Calculated properties

ZnSiN2 [P3m1], -0.75% biaxial strain in the (0001) plane
functional: PBEsol
lowest optical phonon at the zone centre (negative if imaginary): 161.5 cm⁻¹